Ag₅InSn (space group No. 15) was studied in r2SCAN meta-GGA, where its electronic DOS at the Fermi energy equals 0.27 per eV per atom.

Within r2SCAN meta-GGA, Y₃SiS₂ (space group No. 71) is found to have an electronic DOS at the Fermi energy of 0.26 per eV per atom.

Within r2SCAN meta-GGA, Y₆As₅Se (space group No. 12) is found to have an electronic DOS at the Fermi energy of 0.17 per eV per atom.

Co₃AuSi₆ (space group No. 166) was studied in r2SCAN meta-GGA, where its electronic DOS at the Fermi energy equals 0.39 per eV per atom.

Sc₃TaFe₈ (space group No. 156) was studied in r2SCAN meta-GGA, where its electronic DOS at the Fermi energy equals 0.31 per eV per atom.

ScRuAl (space group No. 62) was studied in r2SCAN meta-GGA, where its electronic DOS at the Fermi energy equals 0.58 per eV per atom.

Within r2SCAN+U, Sr₂CoPtO₆ (space group No. 2) is found to have an electronic DOS at the Fermi energy of 0.42 per eV per atom.

Within r2SCAN meta-GGA, Ba₂Fe₄CP₃ (space group No. 38) is found to have an electronic DOS at the Fermi energy of 0.33 per eV per atom.

Within r2SCAN meta-GGA, Y₈RuAu₂ (space group No. 12) is found to have an electronic DOS at the Fermi energy of 0.64 per eV per atom.

Ca₂LaZn₄ (space group No. 71) was studied in r2SCAN meta-GGA, where its electronic DOS at the Fermi energy equals 0.74 per eV per atom.

Within r2SCAN meta-GGA, La₈CoAu₂ (space group No. 12) is found to have an electronic DOS at the Fermi energy of 0.92 per eV per atom.

Within r2SCAN meta-GGA, Sc₂FeAuC (space group No. 123) is found to have an electronic DOS at the Fermi energy of 0.30 per eV per atom.

Hf₃Rh₂CuGaAl₂ (space group No. 38) was studied in r2SCAN meta-GGA, where its electronic DOS at the Fermi energy equals 0.24 per eV per atom.

EuZn₁₃ (space group No. 226) was studied in r2SCAN meta-GGA, where its electronic DOS at the Fermi energy equals 0.16 per eV per atom.

Within r2SCAN meta-GGA, Cu₂BS₃ (space group No. 36) is found to have an electronic DOS at the Fermi energy of 0.66 per eV per atom.

MgAu₄In (space group No. 65) was studied in r2SCAN meta-GGA, where its electronic DOS at the Fermi energy equals 0.29 per eV per atom.

CeIrI (space group No. 164) was studied in r2SCAN+rVV10, where its electronic DOS at the Fermi energy equals 0.38 per eV per atom.

Within r2SCAN meta-GGA, Ca₆Ag₂Sn₇ (space group No. 12) is found to have an electronic DOS at the Fermi energy of 0.27 per eV per atom.

Mg₂ZnIn (space group No. 139) was studied in r2SCAN meta-GGA, where its electronic DOS at the Fermi energy equals 0.35 per eV per atom.

Within r2SCAN meta-GGA, NdFe₄B₄ (space group No. 86) is found to have an electronic DOS at the Fermi energy of 0.42 per eV per atom.

CePt₂GaSi (space group No. 129) was studied in r2SCAN meta-GGA, where its electronic DOS at the Fermi energy equals 0.61 per eV per atom.

Sc2Co5SnB2 (space group P4/mbm) was studied in r2SCAN meta-GGA, where its electronic DOS at the Fermi energy equals 0.27 per eV per atom.

La2AuSn8 (space group P4/mmm) was studied in r2SCAN meta-GGA, where its electronic DOS at the Fermi energy equals 0.50 per eV per atom.

Within r2SCAN+rVV10, Hg₂GeSe (space group No. 31) is found to have an electronic DOS at the Fermi energy of 0.15 per eV per atom.

Eu₂CrO₃ (space group No. 71) was studied in r2SCAN+U, where its electronic DOS at the Fermi energy equals 0.68 per eV per atom.

Pd₂BiSb (space group No. 187) was studied in r2SCAN meta-GGA, where its electronic DOS at the Fermi energy equals 0.44 per eV per atom.

Within r2SCAN meta-GGA, La2MgPd4Sn3 (space group P-4m2) is found to have an electronic DOS at the Fermi energy of 0.51 per eV per atom.

Within r2SCAN meta-GGA, ScVAs (space group No. 62) is found to have an electronic DOS at the Fermi energy of 0.52 per eV per atom.

Ce₂GaAl₅ (space group No. 38) was studied in r2SCAN meta-GGA, where its electronic DOS at the Fermi energy equals 0.68 per eV per atom.

Rh2FeSn (space group I4/mmm) was studied in r2SCAN meta-GGA, where its electronic DOS at the Fermi energy equals 0.26 per eV per atom.

SrYPt2 (space group Pmn21) was studied in r2SCAN meta-GGA, where its electronic DOS at the Fermi energy equals 0.37 per eV per atom.

Within r2SCAN meta-GGA, HfZr₂Ga (space group No. 123) is found to have an electronic DOS at the Fermi energy of 0.70 per eV per atom.